Calculated properties

DFT-r2SCAN gives In2Ba3Ge2 [Immm, #71] a nearest neighbours (In–Ge) of 2.74 Å, a nearest neighbours (Ba–Ge) of 3.55 Å and a nearest neighbours (Ba–In) of 3.56 Å.

DFT-r2SCAN gives VHfSi [P4/nmm, #129] (remark: metallic, and in good metals electrons carry most of the heat) an electronic thermal conductivity by Wiedemann Franz at 300 K of 48 W/(m K), a bulk over shear modulus of 2.15, a longitudinal sound speed of 5.56 km/s, a transverse sound speed of 2.98 km/s, a mean sound speed of 3.32 km/s, a Debye temperature of 394 K and a minimum lattice thermal conductivity of 1.0 W/(m K).

DFT-HSE06 gives Sc2MnS4 [Fd-3m, #227] a computed band gap of 2.4 eV.

r2SCAN+rVV10 gives Ag2Te2O5 [Ima2, #46] an electrons per atom (filled shells, O 2p) of 5.0 and a band centre from the valence band top (filled shells, O 2p) of -3.59 eV.

DFT-r2SCAN gives OsSmSi3 [I4mm, #107] a mean Bader charge (Sm) of 1.62 e, a mean Bader charge (Os) of -2.32 e and a mean Bader charge (Si) of 0.23 e.

r2SCAN+rVV10 predicts that PdBaH2Cl8 [P-1, #2] has a mean Bader charge (Ba) of 1.66 e, a mean Bader charge (Pd) of 1.04 e, a mean Bader charge (H) of 0.40 e and a mean Bader charge (Cl) of -0.44 e.

r2SCAN+U predicts that CaCo3P4O14 [P21/c, #14] has a bulk modulus of 102 GPa.

DFT-r2SCAN gives Ca2Rh4SnGe3 [P-4m2] an interband ε2 (0.5 eV) of 86, an interband ε2 (0.75 eV) of 49, an interband ε2 (1 eV) of 33, an interband ε2 (1.25 eV) of 35, an interband ε2 (1.5 eV) of 24 and an interband ε2 (2 eV) of 13.